InGaZnO$_4$ in a low-density amorphous state at 5.24 g/cm³, O atom (bonded to 2 Ga and 2 Zn; 3.93 Å from the defect) at an O vacancy (charge +2; the missing O was bonded to 2 In and 2 Zn; nearest metals In at 2.4 Å, Zn at 2.4 Å, Zn at 2.5 Å, In at 2.7 Å and Ga at 3.4 Å) by r²SCAN (remark: such values missed their lab check; a learned potential made the glass) -> oxygen-17 quadrupolar coupling C_Q -4.61 MHz, asymmetry η$_Q$ of the quadrupole coupling tensor 0.84
a-In-Ga-O (cation ratio In:Ga = 3:1), O atom (bonded to 3 In at 2.02 to 2.07 Å), defect-free, melt-quenched sample 4 by HSE06 on r²SCAN geometries (remark: such values missed their lab check; a learned potential made the glass) -> oxygen-17 quadrupolar coupling C_Q 6.22 MHz
a-In–Ga–Zn–O with cation ratio In:Ga:Zn = 2:1:1, O atom (bonded to 1 In, 2 Ga and 1 Zn; 3.73 Å from the defect) at interstitial H (charge +1; as a hydroxyl; nearest metals Zn at 2.2 Å, Ga at 2.4 Å, Zn at 2.4 Å, In at 2.6 Å and In at 2.8 Å) by LAK on r²SCAN geometries (remark: such values missed their lab check; a learned potential made the glass) -> oxygen-17 quadrupolar coupling C_Q 3.57 MHz
a-Ga-Zn-O (cation ratio Ga:Zn = 1:5), O atom (bonded to 1 Ga and 3 Zn at 1.87 to 2.06 Å) (the higher in coupling of 2 such), defect-free, melt-quenched sample 1 by HSE06 on r²SCAN geometries (remark: such values missed their lab check; a learned potential made the glass) -> oxygen-17 quadrupolar coupling C_Q 2.21 MHz
a-In-Zn-O (cation ratio In:Zn = 1:1), O atom (bonded to 1 In and 3 Zn; 2.78 Å from the defect) at interstitial H (charge -1; as a hydroxyl; nearest metals Zn at 2.4 Å, Zn at 2.5 Å, In at 2.5 Å, In at 2.6 Å and In at 2.7 Å) by r²SCAN (remark: such values missed their lab check; a learned potential made the glass; it may ionize in a larger cell; metals trap two of the electrons, and in HSE06 such forms are almost never as stable as charge +1; includes a lasting rearrangement of the glass; the sign means little, as η is near 1) -> oxygen-17 quadrupolar coupling C_Q 2.99 MHz, asymmetry η$_Q$ of the quadrupole coupling tensor 0.91
a-In–Ga–Zn–O with cation ratio In:Ga:Zn = 3:1:1, O atom (bonded to 2 In, 1 Ga and 1 Zn at 1.97 to 2.15 Å), defect-free, melt-quenched sample 2 by r²SCAN with semicore states (remark: such values missed their lab check; a learned potential made the glass) -> oxygen-17 quadrupolar coupling C_Q 2.59 MHz
a-In–Ga–Zn–O with cation ratio In:Ga:Zn = 4:1:1, O atom (bonded to 1 In, 1 Ga and 2 Zn; 3.67 Å from the defect) at interstitial H (charge -1; as a hydroxyl; nearest metals In at 2.6 Å, In at 2.6 Å, Zn at 2.7 Å, In at 2.8 Å and In at 2.8 Å) by HSE06 on r²SCAN geometries (remark: such values missed their lab check; a learned potential made the glass; metals trap two of the electrons, and in HSE06 such forms are almost never as stable as charge +1) -> oxygen-17 quadrupolar coupling C_Q -3.20 MHz